Calculated properties

compound	space group	theory	splitting of the top two valence bands [eV]
CoCsC4O4	No. 82	r2SCAN meta-GGA	0.02
NaLiSnAs2	C2/m	r²SCAN+rVV10	0.19
Sr4As2O	No. 139	r²SCAN+rVV10	0.00
SnCuDy3Se7	No. 173	r2SCAN meta-GGA	0.00
Ba7Sb4O	No. 12	r²SCAN+rVV10	0.08
TmNd2Na3Te6	No. 12	r²SCAN+rVV10	0.00
K2SeBr2F4	No. 139	r2SCAN meta-GGA	1.26
SnSe	No. 160	r²SCAN+rVV10	2.40
C12H9CdN3O4	No. 2	r²SCAN+rVV10	0.01
C13H11N3OS	No. 2	r²SCAN+rVV10	0.11
Y2CClF	P3m1	r²SCAN+rVV10	0.00
TlAcP2O8	No. 148	r2SCAN meta-GGA	0.00